DFT results

## interstitial B at the Σ11 (113)[1-10] symmetric tilt grain boundary in fluorite CoSi2, solute coverage of 1.07 nm⁻²
RPBE results
remark: not checked against measurements; the solute's site lies off the boundary plane
segregation energy at the most favourable site relative to the corresponding bulk CoSi2 site, negative if bound: -0.18 eV